With r2SCAN, we obtain for TaNi2Cu (I-4m2) a phonon contribution to the basal-plane electrical resistivity at 300 K of 56.58 μΩ·cm, a c-axis ρ$_{e}$-ph at 300 K of 264.9 μΩ·cm, a λ of 1.132 and an electronic mean free path at T = 300 K of 3.116 nm. With r2SCAN, we obtain for AuTa$_{2}$Zr$_{2}$ (I4/mmm, #139) a phonon contribution to the basal-plane electrical resistivity at 300 K of 37.24 μΩ·cm, a c-axis ρ$_{e}$-ph at 300 K of 45.25 μΩ·cm, a λ of 0.716 and an electronic mean free path at T = 300 K of 3.082 nm. With r2SCAN, we obtain for CaPd2Sb (R-3m) a phonon contribution to the basal-plane electrical resistivity at 300 K of 19.23 μΩ·cm, a c-axis ρ$_{e}$-ph at 300 K of 109.8 μΩ·cm, a λ of 0.585 and an electronic mean free path at T = 300 K of 5.509 nm. Calculations on TiW3 (P4/mmm) with PBEsol yield a phonon contribution to the basal-plane electrical resistivity at 300 K of 5.972 μΩ·cm, a c-axis ρ$_{e}$-ph at 300 K of 6.756 μΩ·cm, a λ of 0.297 and an electronic mean free path at T = 300 K of 12.20 nm.